DFT results

- La3Y3Zn3Mg2Al (space group Imm2): TM (remark: doubtful: it includes the strain energy of another functional's geometry) enthalpy of formation -0.21 eV atom⁻¹